Calculated properties

According to MACE-MPA-0 (machine-learned potential), ordered Hf0.5Ti0.5Se2 in Imma, #74 (remark: without LO-TO splitting) has a maximum zone-center phonon frequency (no LO-TO splitting) of 243 cm^-1.

At the PET-MAD-S 1.6 (machine-learned potential) level, CdGaAsS in R3m (remark: without LO-TO splitting) shows a maximum zone-center phonon frequency (no LO-TO splitting) of 301 cm^-1.

According to PBEsol, TiRh2Sn in I4/mmm (remark: without LO-TO splitting) has a maximum zone-center phonon frequency (no LO-TO splitting) of 253 cm^-1.

At the PBEsol level, TiPd2Zn3 in P4mm, #99 (remark: without LO-TO splitting) shows a maximum zone-center phonon frequency (no LO-TO splitting) of 249 cm^-1.

According to PET-OMat-S (machine-learned potential), Fe4Ir in I4/m, #87 (remark: without LO-TO splitting) has a maximum zone-center phonon frequency (no LO-TO splitting) of 284 cm^-1.

According to PBEsol, HfTi2Ge2 in P4/mbm (remark: without LO-TO splitting) has a maximum zone-center phonon frequency (no LO-TO splitting) of 305 cm^-1.

According to PET-OMat-S (machine-learned potential), TaW2MoN4 in P-6m2, #187 (remark: without LO-TO splitting) has a maximum zone-center phonon frequency (no LO-TO splitting) of 611 cm^-1.

According to PBEsol, Pt4PdCu4 in I4/mmm, #139 (remark: without LO-TO splitting) has a maximum zone-center phonon frequency (no LO-TO splitting) of 218 cm^-1.

At the PBEsol level, KAgF5 in C2/m, #12 (remark: without LO-TO splitting) shows a maximum zone-center phonon frequency (no LO-TO splitting) of 602 cm^-1.

At the PBEsol level, Sc4NiCu3 in P4/mmm, #123 (remark: without LO-TO splitting) shows a maximum zone-center phonon frequency (no LO-TO splitting) of 254 cm^-1.

At the PET-OMAD-S (machine-learned potential) level, ZrVSb in I4/mmm, #139 (remark: without LO-TO splitting) shows a maximum zone-center phonon frequency (no LO-TO splitting) of 276 cm^-1.

At the PET-MAD-S 1.6 (machine-learned potential) level, Rb2AgCl7 in C2/m, #12 (remark: without LO-TO splitting) shows a maximum zone-center phonon frequency (no LO-TO splitting) of 365 cm^-1.

At the EAM (force field) level, FeCoPt2 in Pmmm, #47 (remark: without LO-TO splitting) shows a maximum zone-center phonon frequency (no LO-TO splitting) of 240 cm^-1.

At the PET-OMat-S (machine-learned potential) level, NaFeO6I in P312 (remark: without LO-TO splitting) shows a maximum zone-center phonon frequency (no LO-TO splitting) of 656 cm^-1.

According to PBEsol, Pd8AuSn6 in R-3 (remark: without LO-TO splitting) has a maximum zone-center phonon frequency (no LO-TO splitting) of 194 cm^-1.

At the PBEsol level, Zr5S2 in C2/c, #15 (remark: without LO-TO splitting) shows a maximum zone-center phonon frequency (no LO-TO splitting) of 375 cm^-1.

According to PBEsol, Sc3RhNi2 in P4/mmm, #123 (remark: without LO-TO splitting) has a maximum zone-center phonon frequency (no LO-TO splitting) of 290 cm^-1.

At the PBEsol level, MgW4Ir5 in P4/mmm, #123 (remark: without LO-TO splitting) shows a maximum zone-center phonon frequency (no LO-TO splitting) of 304 cm^-1.

According to PBEsol, Hf2Ni2Zn3 in C2/m, #12 (remark: without LO-TO splitting) has a maximum zone-center phonon frequency (no LO-TO splitting) of 263 cm^-1.

At the PET-MAD-S 1.6 (machine-learned potential) level, Ag8Sn3 in C2/m, #12 (remark: without LO-TO splitting) shows a maximum zone-center phonon frequency (no LO-TO splitting) of 136 cm^-1.

At the PBEsol level, TiNb3CN3 in R3m, #160 (remark: without LO-TO splitting) shows a maximum zone-center phonon frequency (no LO-TO splitting) of 701 cm^-1.

At the MACE-MPA-0 (machine-learned potential) level, TaCo6Al5 in Cmmm, #65 (remark: without LO-TO splitting) shows a maximum zone-center phonon frequency (no LO-TO splitting) of 358 cm^-1.

According to PET-OMat-S (machine-learned potential), V4MoMn5 in P4/mmm, #123 (remark: without LO-TO splitting) has a maximum zone-center phonon frequency (no LO-TO splitting) of 362 cm^-1.

According to PBEsol, AgInZrTe3 in P21/m, #11 (remark: without LO-TO splitting) has a maximum zone-center phonon frequency (no LO-TO splitting) of 205 cm^-1.